Compound; Theory; Remark; log10 of the reverse rate constant in s⁻¹ at 300 °C, per site at unit coverages
Langmuir–Hinshelwood step Zn(C2H5)2F* + MoOF3* → MoO(C2H5)F3* + Zn(C2H5)F* on Mo(110); harmonic transition-state theory on rev-vdW-DF2; "this method missed its lab check on barriers; the barrier may be far too high, as the path may not begin at the reactant's lowest pose; only an estimate, as no saddle converged"; 2.9